clean NiAl(110) surface, surface Al atom (bonded to 6 Ni and 2 Al, and to F of the adsorbate; 0.1 Å above the adsorbate-free surface's top heavy atom) beside reacted CF2 (split into CF (on Al and Ni) and F (on Al)), 1.08 nm⁻² coverage by r2SCAN ΔSCF on r2SCAN+rVV10 geometries (remark: its lab check passed, but had no case like this; other products may be lower) → E_B(Al 2p3/2) − E_B(substrate Al 2p3/2) 0.50 eV, initial-state contribution to the Al 2p3/2 core-level shift relative to the substrate peak 0.63 eV, final-state (screening) contribution to the Al 2p3/2 binding energy shift from the substrate line -0.13 eV
clean α-Al2O3(0001), surface Al atom (bonded to 6 O; 0.7 Å below the adsorbate-free surface's top heavy atom) beside the adsorbed product of the step SiMe3Cl → SiMe3* + Cl*, 0.73 nm⁻² coverage by HSE06 ΔSCF on r2SCAN+rVV10 geometries (remark: its lab check passed, but had no case like this; the product may have lower forms) → E_B(Al 2p3/2) − E_B(substrate Al 2p3/2) 0.05 eV
Si(100)-(2×1), with one OH and one H on each dimer, and every OH on the same side of the row, Al atom (in AlCl; bonded to Cl, and to 2 O of the surface) of the adsorbed product of the step O-H* + O-AlCl2* → (O)2AlCl* + HCl (earlier: AlCl3 monomer binds at O-H and loses Cl as HCl), coverage 0.85 per nm² by r2SCAN ΔSCF on r2SCAN+rVV10 geometries (remark: not checked against measurements; the product may have lower forms) → Al 2p3/2 CLS relative to Al coordinated to 3 Cl in an isolated AlCl3 molecule -2.77 eV, initial-state component of the Al 2p3/2 binding energy shift with respect to Al coordinated by 3 Cl atoms in gaseous AlCl3 -1.32 eV, Al 2p3/2 BE shift due to final-state effects, referenced to Al with 3 bonded Cl neighbors in AlCl3 vapor -1.45 eV
clean RuAl(110) surface, surface Al atom (bonded to 6 Ru and 4 Al, and to Cl of the adsorbate; level with the adsorbate-free surface's top heavy atom) beside reacted BCl3 (split into BCl2 (on Ru) and Cl (on Al and Ru)), 1.00 nm⁻² coverage by r2SCAN ΔSCF on r2SCAN+rVV10 geometries (remark: its lab check passed, but had no case like this; other products may be lower) → E_B(Al 2p3/2) − E_B(substrate Al 2p3/2) 0.95 eV, initial-state contribution to the Al 2p3/2 core-level shift relative to the substrate peak 1.01 eV, final-state (screening) contribution to the Al 2p3/2 binding energy shift from the substrate line -0.06 eV
AlN(0001) slab with three F adatoms per four first-layer Al atoms, surface Al atom (bonded to F and 3 N; 1.7 Å below the adsorbate-free surface's top heavy atom; one of 4 alike) beside reacted SiCl4 (split into Cl3Si (on F) and Cl (on Al)), 1.00 nm⁻² coverage by HSE06 ΔSCF on r2SCAN+rVV10 geometries (remark: its lab check passed, but had no case like this; the slab has an unscreened polarization field; the slab's own field lowers the top's lines by roughly 0.55 eV against the substrate's; other products may be lower) → E_B(Al 2p3/2) − E_B(substrate Al 2p3/2) -0.33 eV
α-cristobalite SiO2 (101) with a trimethylsiloxy grafting density of 2.4 nm⁻² and a surface OH density of 2.4 nm⁻², Al atom (bonded to 3 C, and to O of the surface) of intact adsorbed AlEt3, 0.61 nm⁻² coverage by r2SCAN ΔSCF on r2SCAN+rVV10 geometries (remark: not checked against measurements; one of several forms of this termination) → Al 2p3/2 core-electron binding energy shift (ΔCEBE) from Al attached to 3 C in gaseous Al(C2H5)3 -2.01 eV, initial-state part of the Al 2p3/2 shift (relative to Al bonded to 3 C in gaseous AlEt3) -1.07 eV, final-state (screening) part of the Al 2p3/2 shift (relative to Al bonded to 3 C in gaseous AlEt3) -0.94 eV